InAlW2O8 (P-3m1)
functional: r2SCAN+U
valence-band separation Ev1 − Ev2: 0.99 eV

SrGeO3 (P212121)
functional: r²SCAN
valence-band separation Ev1 − Ev2: 0.00 eV